Simulation summary

We ran DFT (r2SCAN) on MgGeO₃ (space group Pnma) (fixed MgSiO₃ cell) and found that its bulk modulus is 353 GPa. Experimentally, unstrained MgGeO3 (perovskite, Pnma) has a bulk modulus of 229 GPa.

We ran PET-OMAD-S (machine-learned potential) on Mg3Sn2S3Te2 (space group R3m) and found that its bulk modulus is 54 GPa.

When VIr₅ (space group Cmmm) is calculated with MACE-MPA-0 (machine-learned potential), the bulk modulus is 374 GPa.

We ran DFT-PBEsol on CaAg2 (space group P6/mmm) and found that its bulk modulus is 50 GPa.

When LiTiIrSn (space group F-43m) is calculated with BLYP, the bulk modulus is 130 GPa.

When Bi₆Se₅ (space group C2/m) is calculated with PET-MAD-S 1.6 (machine-learned potential), the bulk modulus is 34 GPa.

We ran vdW-DF2 on HfZr₂S₂Se₄ (space group P3m1) and found that its bulk modulus is 30 GPa.

When Au₄CoGa (space group Cmmm) is calculated with DFT-PBEsol, the bulk modulus is 162 GPa.